Calculated properties

We ran DFT-LDA on the wolframite-type gallium orthotantalate (001) surface (5.0 Å thick film) (remark: doubtful: it includes the strain energy of another functional's geometry) and found that its surface formation energy is 1.65 J/m².

When the (110) surface of Ta3Nb2W5 (P2/m) (9.5 Å film) is calculated with optPBE-vdW (remark: doubtful: it includes the strain energy of another functional's geometry), the surface formation energy is 3.21 J/m².

When the CaBiS₂Br (110) surface (C2/m) (7.7 Å thick film) is calculated with HSE, the surface formation energy is 0.34 J/m².

When the double perovskite Sr₂InReO₆ (010) surface (11.5 Å thick film) is calculated with r²SCAN, the surface formation energy is 1.32 J/m².

When the Ta₂Mo₂CN (112̄0) surface (P3̄m1) (9.3 Å thick film) is calculated with HSE (remark: doubtful: it includes the strain energy of another functional's geometry), the surface formation energy is 2.91 J/m².

We ran HSE on the RbAuS₂ (100) surface (Cmcm) (14.2 Å thick film) and found that its surface formation energy is 0.17 J/m².

When the (11-20) surface of PdWP2 (P63/mmc) (8.5 Å film) is calculated with r²SCAN+SOC (remark: doubtful: it includes the strain energy of another functional's geometry), the surface formation energy is 1.77 J/m².

We ran optB88-vdW on the FePt₂Ni₂ (112̄0) surface (R3m) (6.6 Å thick film) (remark: doubtful: it includes the strain energy of another functional's geometry) and found that its surface formation energy is 2.40 J/m².

We ran HSE on the (100) surface of SrPtGa3 (I4mm) (6.5 Å film) (remark: doubtful: it includes the strain energy of another functional's geometry) and found that its surface formation energy is 0.94 J/m².

We ran HSE on the GdAu₂Si₂ (100) surface (I4/mmm) (6.3 Å thick film) (remark: doubtful: it includes the strain energy of another functional's geometry) and found that its surface formation energy is 1.26 J/m².

We ran GGA-PBEsol on the Ru₂Co₂NiAl₅ (112̄0) surface (R3̄m) (6.1 Å thick film) and found that its surface formation energy is 2.43 J/m².

We ran HSE on the Ta₃W₄Mo (110) surface (P4/mmm) (9.0 Å thick film) (remark: doubtful: it includes the strain energy of another functional's geometry) and found that its surface formation energy is 3.31 J/m².

We ran GGA-PBEsol on the RuPtNiAl₃ (110) surface (P4mm) (4.3 Å thick film) and found that its surface formation energy is 1.97 J/m².

When the Ta₅W₃ (110) surface (P4/mmm) (11.4 Å thick film) is calculated with EAM (force field), the surface formation energy is 2.13 J/m².

We ran r²SCAN on the V₃Si₂ (100) surface (P4/mbm) (9.5 Å thick film) and found that its surface formation energy is 2.77 J/m².

When the PbGeTeO₆ (112̄0) surface (P312) (5.1 Å thick film) is calculated with HSE, the surface formation energy is 0.69 J/m².

We ran r²SCAN on the RuIr (001) surface (Pmma) (18.8 Å thick film) and found that its surface formation energy is 2.97 J/m².

We ran DFT-LDA on the MgPd₂Ga (110) surface (Fm3̄m) (4.4 Å thick film) (remark: doubtful: it includes the strain energy of another functional's geometry) and found that its surface formation energy is 1.27 J/m².

We ran DFT-LDA on the (110) surface of ZrRhAs (F-43m) (6.4 Å film) (remark: doubtful: it includes the strain energy of another functional's geometry) and found that its surface formation energy is 2.02 J/m².

When the IrGeP (100) surface (Pmn2₁) (10.1 Å thick film) is calculated with HSE, the surface formation energy is 1.88 J/m².

When the CoAg₂Cu₃ (112̄0) surface (P3̄m1) (8.0 Å thick film) is calculated with HSE (remark: doubtful: it includes the strain energy of another functional's geometry), the surface formation energy is 1.04 J/m².

We ran vdW-DF3-opt2 on the NiCu₂Al₂ (010) surface (Cm) (7.1 Å thick film) (remark: doubtful: it includes the strain energy of another functional's geometry) and found that its surface formation energy is 1.93 J/m².

We ran r²SCAN on the CaZrP₂ (112̄0) surface (R3m) (3.8 Å thick film) and found that its surface formation energy is 0.94 J/m².

When the (110) surface of CuMoO4 (Cmcm) (4.8 Å film) is calculated with GGA-PBEsol, the surface formation energy is 0.26 J/m².